First-principles data

HSE run on Mg₂GaAsN₄ (#31) finished: calculated VBM–CBM gap = 3.59 eV
r²SCAN run on Zn2GaAl2 (P2/m) finished: calculated VBM–CBM gap = 0.00 eV
r²SCAN run on YAgTe2 (P212121) finished: calculated VBM–CBM gap = 0.97 eV
HISS run on WMoN (#10) finished: calculated VBM–CBM gap = 0.00 eV